r2SCAN+rVV10 run on Mg₄Te₃S (Pmm2, orthorhombic), point defect Liᵢ finished: V(host + one Li atom) − V(host) = 7.6 Å³, change in total magnetization of the cell upon insertion of one Li atom = 0.00 μ_B
r2SCAN meta-GGA run on zinc-blende GeSi, point defect Liᵢ finished: V(host + one Li atom) − V(host) = 4.6 Å³, change in total magnetization of the cell upon insertion of one Li atom = 0.00 μ_B
r2SCAN+rVV10 run on Ba2Zn2P3 (C2/m), interstitial Li finished: V(host + one Li atom) − V(host) = 2.3 Å³, change in total magnetization of the cell upon insertion of one Li atom = 0.00 μ_B
r2SCAN meta-GGA run on Bi₂Mg₄O₉ (P3̄c1, trigonal), point defect Liᵢ finished: V(host + one Li atom) − V(host) = 6.8 Å³, change in total magnetization of the cell upon insertion of one Li atom = 0.00 μ_B
r2SCAN+rVV10 run on MgHg₂Se₂S (Cmc2₁, orthorhombic), point defect Liᵢ finished: V(host + one Li atom) − V(host) = 14.4 Å³, change in total magnetization of the cell upon insertion of one Li atom = 0.00 μ_B
SCAN run on Ruddlesden–Popper Ba₃Zr₂O₇, point defect Liᵢ finished: V(host + one Li atom) − V(host) = 8.4 Å³, change in total magnetization of the cell upon insertion of one Li atom = 0.00 μ_B
r2SCAN meta-GGA run on monoclinic Ga2S3 (Cc), interstitial Li finished: V(host + one Li atom) − V(host) = 20.9 Å³, change in total magnetization of the cell upon insertion of one Li atom = 0.00 μ_B
r2SCAN meta-GGA run on Mg₂As₂O₇·2H₂O (P2₁/c, monoclinic), point defect Liᵢ finished: V(host + one Li atom) − V(host) = 12.1 Å³, change in total magnetization of the cell upon insertion of one Li atom = 0.00 μ_B